Relaxed structures from a DFT study of these cases:
- atomic Cl on the Si-terminated NbSi2(10-12) surface; 1.0 Cl atoms/nm²
- subsurface interstitial Cl under the Si-terminated NbSi2(10-12) surface; 1.0 Cl atoms/nm²
- inward diffusion of Cl at the Si-terminated NbSi2(10-12) surface; 1.0 Cl atoms/nm²
- outward diffusion of Cl at the Si-terminated NbSi2(10-12) surface; 1.0 Cl atoms/nm²
- the transition state for diffusion of Cl into the Si-terminated NbSi2(10-12) surface; 1.0 Cl atoms/nm²

They can include metastable forms, forms that only their symmetry keeps from distorting, and reference structures, such as a clean host or a free molecule. Many lattices were held, and may come from another functional. Learned potentials proposed many of the starting structures, and made any amorphous part.

A slab (1 Cl, 24 Nb and 52 Si atoms), relaxed in rev-vdW-DF2 with the first 24 atoms held:
77
Lattice="9.6135 0 0 0 10.6258 0 0 0 23.9" pbc="T T F"
Si 1.15 6.619 5.537
Si 5.957 6.619 5.537
Si 3.553 10.208 5.5
Si 8.36 10.208 5.5
Si 2.403 2.51 5.987
Si 7.21 2.51 5.987
Si 3.657 5.579 6.362
Si 8.464 5.579 6.362
Nb 1.202 9.098 6.381
Nb 6.008 9.098 6.381
Nb 0 1.47 6.812
Nb 4.807 1.47 6.812
Nb 1.202 4.468 7.243
Nb 6.008 4.468 7.243
Si 3.657 7.987 7.262
Si 8.464 7.987 7.262
Si 2.403 0.43 7.637
Si 7.21 0.43 7.637
Si 3.553 3.358 8.124
Si 8.36 3.358 8.124
Si 1.15 6.947 8.087
Si 5.957 6.947 8.087
Si 0 9.874 8.573
Si 4.807 9.874 8.573
Si 1.25 2.306 8.933
Si 6.059 2.303 8.929
Nb 3.592 5.83 8.978
Nb 8.399 5.831 8.981
Nb 2.391 8.823 9.412
Nb 7.198 8.822 9.412
Nb 3.597 1.198 9.835
Nb 8.405 1.2 9.834
Si 1.243 4.714 9.832
Si 6.051 4.711 9.827
Si 4.793 7.799 10.218
Si 9.607 7.798 10.221
Si 1.136 0.093 10.721
Si 5.944 0.093 10.721
Si 3.553 3.687 10.694
Si 8.363 3.691 10.7
Si 7.184 6.619 11.148
Si 2.383 6.616 11.159
Nb 1.202 2.582 11.562
Nb 6.012 2.584 11.552
Si 3.652 9.689 11.556
Si 8.459 9.691 11.553
Nb 0.004 5.597 11.988
Nb 4.805 5.602 11.976
Si 3.668 1.473 12.431
Si 8.468 1.475 12.431
Nb 1.178 8.571 12.419
Nb 5.987 8.568 12.406
Si 7.195 4.543 12.81
Si 2.398 4.556 12.802
Si 1.175 0.392 13.326
Si 5.982 0.39 13.331
Si 3.532 7.47 13.279
Si 8.338 7.461 13.257
Si 4.806 3.325 13.79
Si 9.595 3.332 13.804
Nb 3.577 9.933 14.134
Nb 8.383 9.929 14.13
Si 1.18 6.488 14.302
Si 6.022 6.472 14.269
Nb 2.416 2.308 14.517
Nb 7.211 2.324 14.505
Nb 3.664 5.324 14.922
Nb 8.418 5.318 14.969
Si 6.025 9.003 15.042
Si 1.219 8.998 15.061
Si 0.068 1.272 15.315
Si 4.878 1.315 15.313
Si 1.343 4.398 15.601
Si 8.71 7.779 15.639
Si 5.983 4.374 15.684
Si 3.992 7.747 15.673
Cl 9.51 4.541 17.24

A slab (1 Cl, 24 Nb and 52 Si atoms), relaxed in rev-vdW-DF2 with the first 24 atoms held:
77
Lattice="9.6135 0 0 0 10.6258 0 0 0 23.9" pbc="T T F"
Si 1.15 6.619 5.537
Si 5.957 6.619 5.537
Si 3.553 10.208 5.5
Si 8.36 10.208 5.5
Si 2.403 2.51 5.987
Si 7.21 2.51 5.987
Si 3.657 5.579 6.362
Si 8.464 5.579 6.362
Nb 1.202 9.098 6.381
Nb 6.008 9.098 6.381
Nb 0 1.47 6.812
Nb 4.807 1.47 6.812
Nb 1.202 4.468 7.243
Nb 6.008 4.468 7.243
Si 3.657 7.987 7.262
Si 8.464 7.987 7.262
Si 2.403 0.43 7.637
Si 7.21 0.43 7.637
Si 3.553 3.358 8.124
Si 8.36 3.358 8.124
Si 1.15 6.947 8.087
Si 5.957 6.947 8.087
Si 0 9.874 8.573
Si 4.807 9.874 8.573
Si 1.254 2.304 8.923
Si 6.059 2.303 8.928
Nb 3.594 5.831 8.978
Nb 8.399 5.831 8.979
Nb 2.391 8.825 9.415
Nb 7.199 8.823 9.414
Nb 3.601 1.198 9.835
Nb 8.404 1.2 9.842
Si 1.238 4.716 9.827
Si 6.052 4.712 9.825
Si 4.799 7.799 10.218
Si 9.601 7.797 10.217
Si 1.132 0.094 10.711
Si 5.945 0.097 10.726
Si 3.558 3.685 10.682
Si 8.358 3.69 10.7
Si 2.383 6.614 11.152
Si 7.185 6.613 11.155
Nb 1.197 2.575 11.538
Nb 6.01 2.59 11.546
Si 3.661 9.687 11.558
Si 8.457 9.689 11.566
Nb 0.003 5.596 11.984
Nb 4.808 5.596 11.967
Si 3.664 1.474 12.429
Nb 1.177 8.565 12.402
Nb 5.994 8.574 12.413
Si 8.439 1.483 12.455
Si 2.389 4.538 12.782
Si 7.198 4.552 12.829
Si 1.204 0.384 13.276
Si 5.993 0.409 13.346
Si 3.531 7.473 13.254
Si 8.337 7.461 13.273
Si 0.007 3.319 13.734
Si 4.804 3.315 13.798
Nb 3.579 9.936 14.144
Nb 8.393 9.91 14.148
Si 1.174 6.535 14.293
Si 5.998 6.514 14.259
Nb 2.413 2.323 14.507
Nb 7.233 2.364 14.613
Nb 3.61 5.339 14.912
Nb 8.415 5.24 14.997
Si 1.192 8.988 15.034
Si 6.007 8.99 15.049
Si 0.111 1.228 15.271
Si 4.875 1.307 15.336
Si 1.281 4.432 15.561
Si 5.898 4.481 15.648
Si 8.706 7.701 15.677
Si 3.881 7.762 15.653
Cl 8.34 3.288 16.81

A slab (1 Cl, 24 Nb and 52 Si atoms), relaxed in rev-vdW-DF2 with the first 24 atoms held:
77
Lattice="9.6135 0 0 0 10.6258 0 0 0 23.9" pbc="T T F"
Si 1.15 6.619 5.537
Si 5.957 6.619 5.537
Si 3.553 10.208 5.5
Si 8.36 10.208 5.5
Si 2.403 2.51 5.987
Si 7.21 2.51 5.987
Si 3.657 5.579 6.362
Si 8.464 5.579 6.362
Nb 1.202 9.098 6.381
Nb 6.008 9.098 6.381
Nb 0 1.47 6.812
Nb 4.807 1.47 6.812
Nb 1.202 4.468 7.243
Nb 6.008 4.468 7.243
Si 3.657 7.987 7.262
Si 8.464 7.987 7.262
Si 2.403 0.43 7.637
Si 7.21 0.43 7.637
Si 3.553 3.358 8.124
Si 8.36 3.358 8.124
Si 1.15 6.947 8.087
Si 5.957 6.947 8.087
Si 0 9.874 8.573
Si 4.807 9.874 8.573
Si 1.253 2.304 8.931
Si 6.06 2.303 8.939
Nb 3.596 5.829 8.976
Nb 8.4 5.829 8.973
Nb 2.387 8.827 9.412
Nb 7.196 8.823 9.412
Nb 3.603 1.203 9.84
Nb 8.402 1.198 9.838
Si 1.246 4.713 9.826
Si 6.051 4.712 9.828
Si 4.79 7.795 10.214
Si 9.597 7.798 10.214
Si 1.132 0.098 10.724
Si 5.944 0.093 10.721
Si 3.558 3.69 10.701
Si 8.36 3.688 10.699
Si 2.38 6.616 11.149
Si 7.193 6.617 11.146
Nb 1.205 2.586 11.56
Nb 6.012 2.58 11.577
Si 3.651 9.687 11.55
Si 8.457 9.69 11.555
Nb 0.001 5.605 11.963
Nb 4.809 5.613 11.961
Si 3.65 1.476 12.443
Nb 1.173 8.569 12.403
Nb 5.976 8.569 12.394
Si 8.467 1.474 12.451
Si 2.389 4.566 12.797
Si 7.192 4.568 12.79
Si 1.177 0.396 13.327
Si 3.515 7.441 13.269
Si 8.331 7.454 13.268
Si 6.017 0.378 13.373
Si 9.584 3.339 13.79
Si 4.823 3.356 13.847
Nb 3.564 9.891 14.114
Nb 8.392 9.912 14.131
Si 1.174 6.477 14.293
Si 5.983 6.498 14.269
Nb 2.371 2.368 14.505
Nb 7.211 2.359 14.548
Nb 8.403 5.319 14.93
Nb 3.592 5.31 14.95
Si 6.025 8.915 15.028
Si 1.202 8.964 15.035
Si 4.687 1.293 15.218
Si 0.071 1.293 15.314
Si 1.147 4.402 15.687
Si 5.999 4.529 15.699
Si 3.887 7.741 15.675
Si 8.739 7.74 15.67
Cl 6.145 1.487 16.851

A slab (1 Cl, 24 Nb and 52 Si atoms), relaxed in rev-vdW-DF2 with the first 24 atoms held:
77
Lattice="9.6135 0 0 0 10.6258 0 0 0 23.9" pbc="T T F"
Si 1.15 6.619 5.537
Si 5.957 6.619 5.537
Si 3.553 10.208 5.5
Si 8.36 10.208 5.5
Si 2.403 2.51 5.987
Si 7.21 2.51 5.987
Si 3.657 5.579 6.362
Si 8.464 5.579 6.362
Nb 1.202 9.098 6.381
Nb 6.008 9.098 6.381
Nb 0 1.47 6.812
Nb 4.807 1.47 6.812
Nb 1.202 4.468 7.243
Nb 6.008 4.468 7.243
Si 3.657 7.987 7.262
Si 8.464 7.987 7.262
Si 2.403 0.43 7.637
Si 7.21 0.43 7.637
Si 3.553 3.358 8.124
Si 8.36 3.358 8.124
Si 1.15 6.947 8.087
Si 5.957 6.947 8.087
Si 0 9.874 8.573
Si 4.807 9.874 8.573
Si 1.252 2.304 8.926
Si 6.062 2.306 8.931
Nb 3.594 5.835 8.973
Nb 8.397 5.835 8.977
Nb 2.396 8.822 9.416
Nb 7.201 8.821 9.413
Nb 8.409 1.201 9.829
Si 1.243 4.717 9.825
Si 6.049 4.72 9.823
Nb 3.597 1.195 9.854
Si 4.798 7.805 10.227
Si 9.6 7.8 10.215
Si 1.14 0.089 10.723
Si 5.949 0.089 10.691
Si 3.554 3.684 10.693
Si 8.364 3.695 10.686
Si 2.388 6.615 11.153
Si 7.177 6.627 11.154
Nb 1.207 2.58 11.548
Nb 6.014 2.58 11.559
Si 3.641 9.686 11.579
Si 8.449 9.691 11.566
Nb 4.802 5.586 11.973
Nb 9.612 5.61 11.968
Si 8.484 1.468 12.423
Nb 1.18 8.565 12.396
Nb 5.977 8.581 12.437
Si 3.653 1.473 12.483
Si 2.385 4.568 12.781
Si 7.195 4.577 12.784
Si 5.913 0.457 13.216
Si 1.156 0.38 13.34
Si 3.531 7.457 13.288
Si 8.343 7.473 13.256
Si 4.813 3.34 13.783
Si 9.612 3.373 13.76
Nb 3.596 9.922 14.185
Nb 8.371 9.94 14.161
Si 5.981 6.403 14.271
Si 1.179 6.466 14.301
Nb 2.352 2.366 14.526
Nb 7.247 2.37 14.485
Nb 3.592 5.282 14.938
Nb 8.397 5.308 14.942
Si 1.141 8.887 15.006
Si 6.011 8.826 15.104
Si 0.021 1.41 15.284
Si 5.935 0.53 15.593
Si 1.145 4.396 15.704
Si 5.974 4.388 15.716
Si 3.83 7.704 15.711
Si 8.467 7.746 15.675
Cl 3.382 0.872 16.262

A slab (1 Cl, 24 Nb and 52 Si atoms), relaxed in rev-vdW-DF2 with the first 24 atoms held:
77
Lattice="9.6135 0 0 0 10.6258 0 0 0 23.9" pbc="T T F"
Si 1.15 6.619 5.537
Si 5.957 6.619 5.537
Si 3.553 10.208 5.5
Si 8.36 10.208 5.5
Si 2.403 2.51 5.987
Si 7.21 2.51 5.987
Si 3.657 5.579 6.362
Si 8.464 5.579 6.362
Nb 1.202 9.098 6.381
Nb 6.008 9.098 6.381
Nb 0 1.47 6.812
Nb 4.807 1.47 6.812
Nb 1.202 4.468 7.243
Nb 6.008 4.468 7.243
Si 3.657 7.987 7.262
Si 8.464 7.987 7.262
Si 2.403 0.43 7.637
Si 7.21 0.43 7.637
Si 3.553 3.358 8.124
Si 8.36 3.358 8.124
Si 1.15 6.947 8.087
Si 5.957 6.947 8.087
Si 0 9.874 8.573
Si 4.807 9.874 8.573
Si 1.268 2.312 8.924
Si 6.054 2.301 8.924
Nb 3.583 5.834 8.977
Nb 8.389 5.833 8.974
Nb 2.395 8.823 9.427
Nb 7.192 8.814 9.402
Nb 3.601 1.205 9.84
Si 1.24 4.717 9.822
Si 6.037 4.728 9.815
Nb 8.413 1.208 9.903
Si 0.018 7.762 10.213
Si 4.796 7.798 10.207
Si 8.318 3.74 10.631
Si 1.161 0.095 10.67
Si 5.957 0.104 10.728
Si 3.559 3.688 10.676
Si 7.189 6.61 11.144
Si 2.383 6.626 11.151
Nb 5.969 2.608 11.547
Si 8.461 9.497 11.528
Nb 1.188 2.569 11.582
Si 3.681 9.696 11.573
Nb 4.806 5.601 11.973
Nb 9.611 5.593 11.964
Nb 1.192 8.573 12.434
Nb 6.002 8.559 12.384
Si 3.692 1.492 12.451
Cl 8.594 1.491 12.533
Si 2.45 4.603 12.765
Si 7.18 4.568 12.808
Si 1.38 0.382 13.202
Si 8.339 7.444 13.293
Si 3.555 7.486 13.259
Si 5.976 0.362 13.394
Si 0.218 3.649 13.745
Si 4.794 3.346 13.808
Nb 8.452 9.904 14.104
Si 1.186 6.432 14.243
Nb 3.619 9.948 14.192
Si 6.013 6.493 14.302
Nb 7.2 2.384 14.445
Nb 2.377 2.345 14.556
Nb 3.635 5.339 14.947
Nb 8.418 5.318 14.968
Si 6.061 8.938 15.012
Si 1.284 8.768 15.12
Si 4.901 1.407 15.361
Si 0.774 0.498 15.51
Si 5.972 4.416 15.698
Si 8.715 7.748 15.701
Si 3.833 7.767 15.682
Si 9.422 2.697 15.9
Si 1.347 4.542 15.899

A slab (1 Cl, 24 Nb and 52 Si atoms), relaxed in rev-vdW-DF2 with the first 24 atoms held:
77
Lattice="9.6135 0 0 0 10.6258 0 0 0 23.9" pbc="T T F"
Si 1.15 6.619 5.537
Si 5.957 6.619 5.537
Si 3.553 10.208 5.5
Si 8.36 10.208 5.5
Si 2.403 2.51 5.987
Si 7.21 2.51 5.987
Si 3.657 5.579 6.362
Si 8.464 5.579 6.362
Nb 1.202 9.098 6.381
Nb 6.008 9.098 6.381
Nb 0 1.47 6.812
Nb 4.807 1.47 6.812
Nb 1.202 4.468 7.243
Nb 6.008 4.468 7.243
Si 3.657 7.987 7.262
Si 8.464 7.987 7.262
Si 2.403 0.43 7.637
Si 7.21 0.43 7.637
Si 3.553 3.358 8.124
Si 8.36 3.358 8.124
Si 1.15 6.947 8.087
Si 5.957 6.947 8.087
Si 0 9.874 8.573
Si 4.807 9.874 8.573
Si 1.252 2.295 8.923
Si 6.071 2.316 8.938
Nb 3.606 5.804 8.956
Nb 8.392 5.835 8.993
Nb 2.372 8.825 9.379
Nb 7.191 8.83 9.423
Nb 8.425 1.21 9.84
Si 1.216 4.684 9.832
Si 6.047 4.72 9.847
Nb 3.592 1.238 9.871
Si 4.844 7.699 10.225
Si 9.573 7.819 10.238
Si 3.546 3.704 10.704
Si 8.341 3.697 10.708
Si 1.165 0.065 10.77
Si 6.066 0.168 10.773
Si 2.279 6.683 10.917
Si 7.198 6.605 11.203
Si 3.897 9.737 11.175
Nb 1.159 2.548 11.532
Nb 5.993 2.612 11.593
Si 8.452 9.711 11.567
Nb 0.003 5.578 11.988
Nb 4.781 5.587 12.006
Nb 6.005 8.583 12.388
Si 8.452 1.493 12.472
Nb 1.121 8.576 12.471
Si 3.7 1.393 12.574
Si 7.179 4.593 12.831
Si 2.474 4.209 12.874
Cl 3.59 8.648 13.138
Si 2.403 6.439 13.185
Si 8.387 7.463 13.288
Si 1.169 0.451 13.367
Si 5.935 0.433 13.523
Si 9.604 3.406 13.804
Si 4.809 3.355 13.856
Nb 8.377 9.942 14.138
Si 5.877 6.586 14.342
Nb 7.225 2.419 14.543
Nb 2.385 2.355 14.628
Nb 3.554 10.188 14.89
Nb 8.366 5.352 14.991
Nb 3.564 5.314 15.073
Si 5.969 9.003 15.145
Si 1.062 6.711 15.185
Si 1.078 9.129 15.243
Si 0.033 1.349 15.335
Si 4.944 1.596 15.601
Si 5.987 4.473 15.722
Si 8.165 7.809 15.695
Si 1.104 4.325 15.795
Si 3.757 7.755 15.875

A slab (1 Cl, 24 Nb and 52 Si atoms), relaxed in rev-vdW-DF2 with the first 24 atoms held:
77
Lattice="9.6135 0 0 0 10.6258 0 0 0 23.9" pbc="T T F"
Si 1.15 6.619 5.537
Si 5.957 6.619 5.537
Si 3.553 10.208 5.5
Si 8.36 10.208 5.5
Si 2.403 2.51 5.987
Si 7.21 2.51 5.987
Si 3.657 5.579 6.362
Si 8.464 5.579 6.362
Nb 1.202 9.098 6.381
Nb 6.008 9.098 6.381
Nb 0 1.47 6.812
Nb 4.807 1.47 6.812
Nb 1.202 4.468 7.243
Nb 6.008 4.468 7.243
Si 3.657 7.987 7.262
Si 8.464 7.987 7.262
Si 2.403 0.43 7.637
Si 7.21 0.43 7.637
Si 3.553 3.358 8.124
Si 8.36 3.358 8.124
Si 1.15 6.947 8.087
Si 5.957 6.947 8.087
Si 0 9.874 8.573
Si 4.807 9.874 8.573
Si 1.259 2.307 8.937
Si 6.071 2.298 8.93
Nb 3.585 5.829 8.981
Nb 8.402 5.827 8.959
Nb 2.396 8.825 9.42
Nb 7.197 8.808 9.406
Nb 3.612 1.205 9.837
Nb 8.414 1.214 9.829
Si 1.232 4.728 9.849
Si 6.018 4.699 9.816
Si 4.791 7.812 10.234
Si 9.605 7.797 10.217
Si 1.156 0.113 10.726
Si 5.962 0.089 10.714
Si 3.551 3.699 10.696
Si 8.373 3.709 10.712
Si 7.091 6.565 11.024
Si 2.389 6.613 11.157
Si 8.5 9.719 11.466
Nb 1.2 2.594 11.583
Nb 6.009 2.585 11.56
Si 3.667 9.695 11.554
Nb 4.809 5.606 12.004
Nb 9.587 5.668 12.027
Si 3.662 1.484 12.439
Nb 1.219 8.588 12.393
Nb 6.028 8.562 12.445
Si 8.452 1.454 12.46
Si 7.185 4.548 12.804
Si 2.389 4.571 12.81
Si 5.991 0.4 13.254
Si 3.543 7.445 13.269
Si 1.155 0.404 13.364
Cl 8.281 7.434 13.485
Si 4.812 3.359 13.81
Si 9.583 3.362 13.794
Nb 8.402 9.889 14.014
Nb 3.577 9.891 14.119
Si 1.26 6.431 14.354
Nb 2.401 2.362 14.495
Si 5.859 6.467 14.524
Nb 7.207 2.28 14.591
Nb 8.392 5.314 14.889
Nb 3.584 5.27 14.982
Si 1.18 8.851 15.062
Si 5.858 8.928 15.106
Si 4.805 1.29 15.23
Si 0.036 1.344 15.382
Si 1.126 4.347 15.726
Si 5.987 4.354 15.743
Si 3.621 7.738 15.703
Si 7.211 0.026 16.194
Si 9.483 10.023 16.74

A slab (1 Cl, 24 Nb and 52 Si atoms), relaxed in rev-vdW-DF2 with the first 24 atoms held:
77
Lattice="9.6135 0 0 0 10.6258 0 0 0 23.9" pbc="T T F"
Si 1.15 6.619 5.537
Si 5.957 6.619 5.537
Si 3.553 10.208 5.5
Si 8.36 10.208 5.5
Si 2.403 2.51 5.987
Si 7.21 2.51 5.987
Si 3.657 5.579 6.362
Si 8.464 5.579 6.362
Nb 1.202 9.098 6.381
Nb 6.008 9.098 6.381
Nb 0 1.47 6.812
Nb 4.807 1.47 6.812
Nb 1.202 4.468 7.243
Nb 6.008 4.468 7.243
Si 3.657 7.987 7.262
Si 8.464 7.987 7.262
Si 2.403 0.43 7.637
Si 7.21 0.43 7.637
Si 3.553 3.358 8.124
Si 8.36 3.358 8.124
Si 1.15 6.947 8.087
Si 5.957 6.947 8.087
Si 0 9.874 8.573
Si 4.807 9.874 8.573
Si 1.253 2.31 8.934
Si 6.07 2.336 8.919
Nb 3.595 5.839 8.983
Nb 8.394 5.84 8.992
Nb 2.404 8.831 9.424
Nb 7.215 8.807 9.42
Nb 3.612 1.208 9.842
Nb 8.403 1.195 9.836
Si 1.236 4.73 9.824
Si 6.049 4.722 9.838
Si 0.006 7.799 10.229
Si 4.817 7.802 10.256
Si 5.957 0.097 10.526
Si 1.142 0.101 10.736
Si 3.557 3.709 10.692
Si 8.345 3.689 10.698
Si 2.396 6.621 11.171
Si 7.183 6.644 11.194
Nb 6.006 2.55 11.572
Nb 1.182 2.603 11.552
Si 3.636 9.7 11.579
Si 8.489 9.684 11.584
Nb 4.81 5.609 11.984
Nb 9.607 5.595 11.989
Si 8.549 1.473 12.429
Si 3.507 1.554 12.39
Nb 1.209 8.572 12.415
Nb 5.993 8.66 12.471
Si 2.383 4.568 12.815
Si 7.201 4.556 12.799
Cl 5.878 0.483 13.222
Si 3.542 7.467 13.307
Si 8.377 7.483 13.269
Si 1.205 0.378 13.385
Si 9.599 3.326 13.82
Si 4.816 3.371 13.759
Nb 3.664 9.932 14.162
Nb 8.403 9.947 14.212
Si 6.009 6.437 14.309
Si 1.189 6.499 14.309
Nb 7.189 2.212 14.502
Nb 2.416 2.374 14.53
Nb 8.417 5.299 14.948
Nb 3.635 5.281 14.952
Si 1.2 8.946 15.039
Si 6.034 8.791 15.213
Si 0.117 1.362 15.371
Si 4.674 1.698 15.63
Si 6.033 4.33 15.713
Si 1.173 4.437 15.704
Si 3.871 7.707 15.717
Si 8.443 7.727 15.693
Si 6.486 0.264 16.315

A slab (1 Cl, 24 Nb and 52 Si atoms), relaxed in rev-vdW-DF2 with the first 24 atoms held:
77
Lattice="9.6135 0 0 0 10.6258 0 0 0 23.9" pbc="T T F"
Si 1.15 6.619 5.537
Si 5.957 6.619 5.537
Si 3.553 10.208 5.5
Si 8.36 10.208 5.5
Si 2.403 2.51 5.987
Si 7.21 2.51 5.987
Si 3.657 5.579 6.362
Si 8.464 5.579 6.362
Nb 1.202 9.098 6.381
Nb 6.008 9.098 6.381
Nb 0 1.47 6.812
Nb 4.807 1.47 6.812
Nb 1.202 4.468 7.243
Nb 6.008 4.468 7.243
Si 3.657 7.987 7.262
Si 8.464 7.987 7.262
Si 2.403 0.43 7.637
Si 7.21 0.43 7.637
Si 3.553 3.358 8.124
Si 8.36 3.358 8.124
Si 1.15 6.947 8.087
Si 5.957 6.947 8.087
Si 0 9.874 8.573
Si 4.807 9.874 8.573
Si 6.069 2.273 8.944
Si 1.25 2.268 8.95
Nb 3.616 5.834 9.037
Nb 8.393 5.838 9
Nb 2.384 8.846 9.414
Nb 7.193 8.847 9.416
Nb 3.583 1.132 9.833
Si 1.257 4.679 9.841
Si 6.028 4.664 9.816
Nb 8.406 1.192 9.85
Si 9.512 7.883 10.238
Si 4.821 7.985 10.162
Si 3.588 3.517 10.608
Si 8.412 3.673 10.631
Si 1.121 0.111 10.749
Si 5.926 0.113 10.754
Si 2.018 6.799 10.944
Si 7.091 6.636 11.121
Nb 1.209 2.622 11.598
Nb 5.975 2.617 11.588
Cl 3.858 5.656 11.568
Si 3.592 9.701 11.648
Si 8.426 9.7 11.607
Nb 9.586 5.669 11.957
Si 3.62 1.534 12.474
Si 8.458 1.489 12.463
Nb 1.17 8.593 12.49
Nb 5.929 8.642 12.487
Si 7.539 4.295 12.768
Si 2.057 4.542 13.158
Si 1.143 0.448 13.339
Nb 5.646 5.851 13.261
Si 8.175 7.437 13.329
Si 5.92 0.484 13.363
Si 3.608 7.579 13.494
Si 4.718 3.36 13.903
Si 9.563 3.265 13.955
Nb 8.313 9.948 14.19
Nb 3.542 10.022 14.266
Si 1.103 6.578 14.35
Nb 7.17 2.34 14.604
Nb 2.363 2.357 14.615
Nb 8.28 5.377 14.986
Nb 3.505 5.41 15.149
Si 1.089 9.11 15.105
Si 5.925 9.231 15.183
Si 0.087 1.235 15.42
Si 4.856 1.363 15.425
Si 5.965 6.811 15.602
Si 8.694 7.783 15.706
Si 5.923 4.39 15.829
Si 1.078 4.48 15.78
Si 3.225 7.888 15.853

A slab (1 Cl, 24 Nb and 52 Si atoms), relaxed in rev-vdW-DF2 with the first 24 atoms held:
77
Lattice="9.6135 0 0 0 10.6258 0 0 0 23.9" pbc="T T F"
Si 1.15 6.619 5.537
Si 5.957 6.619 5.537
Si 3.553 10.208 5.5
Si 8.36 10.208 5.5
Si 2.403 2.51 5.987
Si 7.21 2.51 5.987
Si 3.657 5.579 6.362
Si 8.464 5.579 6.362
Nb 1.202 9.098 6.381
Nb 6.008 9.098 6.381
Nb 0 1.47 6.812
Nb 4.807 1.47 6.812
Nb 1.202 4.468 7.243
Nb 6.008 4.468 7.243
Si 3.657 7.987 7.262
Si 8.464 7.987 7.262
Si 2.403 0.43 7.637
Si 7.21 0.43 7.637
Si 3.553 3.358 8.124
Si 8.36 3.358 8.124
Si 1.15 6.947 8.087
Si 5.957 6.947 8.087
Si 0 9.874 8.573
Si 4.807 9.874 8.573
Si 1.242 2.272 8.948
Si 6.057 2.317 8.944
Nb 3.595 5.81 8.964
Nb 8.37 5.826 8.988
Nb 2.395 8.906 9.215
Nb 7.198 8.821 9.425
Si 1.083 4.637 9.773
Nb 3.572 1.17 9.888
Nb 8.395 1.199 9.861
Si 6.027 4.731 9.856
Si 4.851 7.766 10.187
Si 9.524 7.783 10.303
Si 1.085 0.142 10.706
Si 6.022 0.141 10.677
Si 3.591 3.656 10.716
Si 8.31 3.69 10.738
Si 2.404 6.014 11.209
Si 7.159 6.609 11.183
Cl 2.355 8.239 11.42
Nb 1.179 2.593 11.605
Nb 5.977 2.601 11.612
Si 8.448 9.687 11.594
Si 3.947 9.94 11.693
Nb 9.589 5.585 12.046
Nb 4.78 5.602 12.077
Si 8.444 1.486 12.492
Si 3.625 1.577 12.535
Nb 5.94 8.545 12.475
Si 7.163 4.532 12.882
Si 2.392 4.408 13.034
Nb 0.815 8.516 13.113
Si 1.117 0.443 13.305
Si 5.942 0.411 13.36
Si 8.095 7.347 13.451
Si 3.496 7.392 13.703
Si 4.8 3.292 13.935
Si 9.591 3.326 13.858
Nb 8.302 9.948 14.186
Nb 3.55 9.943 14.269
Si 1.242 6.255 14.367
Si 5.93 6.418 14.387
Nb 2.373 2.237 14.645
Nb 7.198 2.333 14.58
Nb 8.389 5.255 15.037
Nb 3.606 5.202 15.138
Si 5.988 9.055 15.172
Si 4.925 1.219 15.437
Si 9.564 1.307 15.419
Si 1.148 9.688 15.508
Si 9.272 7.774 15.629
Si 6.011 4.36 15.821
Si 1.119 4.256 15.853
Si 4.205 7.662 15.981

A slab (1 Cl, 24 Nb and 52 Si atoms), relaxed in rev-vdW-DF2 with the first 24 atoms held:
77
Lattice="9.6135 0 0 0 10.6258 0 0 0 23.9" pbc="T T F"
Si 1.15 6.619 5.537
Si 5.957 6.619 5.537
Si 3.553 10.208 5.5
Si 8.36 10.208 5.5
Si 2.403 2.51 5.987
Si 7.21 2.51 5.987
Si 3.657 5.579 6.362
Si 8.464 5.579 6.362
Nb 1.202 9.098 6.381
Nb 6.008 9.098 6.381
Nb 0 1.47 6.812
Nb 4.807 1.47 6.812
Nb 1.202 4.468 7.243
Nb 6.008 4.468 7.243
Si 3.657 7.987 7.262
Si 8.464 7.987 7.262
Si 2.403 0.43 7.637
Si 7.21 0.43 7.637
Si 3.553 3.358 8.124
Si 8.36 3.358 8.124
Si 1.15 6.947 8.087
Si 5.957 6.947 8.087
Si 0 9.874 8.573
Si 4.807 9.874 8.573
Si 6.024 2.311 8.94
Si 1.249 2.298 8.962
Nb 3.576 5.83 8.977
Nb 8.428 5.837 8.995
Nb 7.255 8.744 9.449
Nb 2.442 8.808 9.467
Si 6.08 4.778 9.815
Nb 3.584 1.196 9.886
Nb 8.418 1.192 9.925
Si 1.246 4.715 9.851
Si 4.878 7.608 10.285
Si 0.067 7.765 10.255
Si 3.543 3.728 10.691
Si 8.383 3.712 10.735
Si 5.352 9.984 10.668
Si 1.139 0.084 10.77
Si 2.421 6.596 11.207
Si 7.257 6.613 11.217
Cl 6.647 0.707 11.594
Nb 1.255 2.588 11.61
Nb 5.95 2.851 11.564
Si 8.585 9.544 11.641
Si 3.4 9.778 11.817
Nb 0.055 5.598 12.036
Nb 4.852 5.613 12.049
Si 3.681 1.589 12.505
Nb 1.225 8.523 12.498
Nb 6.035 8.505 12.611
Si 8.819 1.462 12.726
Si 2.44 4.559 12.873
Si 7.285 4.561 12.888
Si 3.571 7.438 13.4
Si 8.389 7.423 13.394
Si 1.296 0.339 13.551
Si 0.102 3.408 13.88
Si 4.904 3.355 13.881
Si 6.098 0.104 14.311
Si 6.044 6.376 14.338
Nb 3.673 9.909 14.318
Nb 8.51 9.892 14.266
Si 1.241 6.435 14.383
Nb 2.472 2.378 14.621
Nb 7.306 2.367 14.665
Nb 3.656 5.285 15.032
Nb 8.465 5.289 15.043
Si 1.289 8.871 15.158
Si 0.113 1.423 15.446
Si 6.183 8.626 15.376
Si 4.791 1.581 15.563
Si 1.225 4.397 15.827
Si 6.032 4.376 15.831
Si 3.901 7.696 15.828
Si 8.781 7.696 15.811
